CoPtCu (I4mm) was studied in DFT-PBE, where its Drude plasma energy (along c) equals 5.592 eV, its resistivity times mean free path, ρλ (mean over directions) equals 7.526 10⁻¹⁶ Ω m², its resistivity times mean free path, ρλ (in the basal plane) equals 6.722 10⁻¹⁶ Ω m² and its resistivity times mean free path, ρλ (along c) equals 9.893 10⁻¹⁶ Ω m².
Within DFT-PBEsol, TiVCN (P3m1) (on the lattice of TiNbCN) is found to have a Drude plasma energy (along c) of 2.623 eV, a resistivity times mean free path, ρλ (mean over directions) of 11.63 10⁻¹⁶ Ω m², a resistivity times mean free path, ρλ (in the basal plane) of 10.12 10⁻¹⁶ Ω m² and a resistivity times mean free path, ρλ (along c) of 16.56 10⁻¹⁶ Ω m².
CuPt$_{2}$Co (R3m) was studied in DFT-PBEsol, where its Drude plasma energy (along c) equals 4.893 eV, its resistivity times mean free path, ρλ (mean over directions) equals 7.121 10⁻¹⁶ Ω m², its resistivity times mean free path, ρλ (in the basal plane) equals 5.825 10⁻¹⁶ Ω m² and its resistivity times mean free path, ρλ (along c) equals 12.84 10⁻¹⁶ Ω m².
RuCo2Ni (P-6m2) was studied in DFT-PBEsol, where its Drude plasma energy (along c) equals 5.111 eV, its resistivity times mean free path, ρλ (mean over directions) equals 5.996 10⁻¹⁶ Ω m², its resistivity times mean free path, ρλ (in the basal plane) equals 5.677 10⁻¹⁶ Ω m² and its resistivity times mean free path, ρλ (along c) equals 6.756 10⁻¹⁶ Ω m².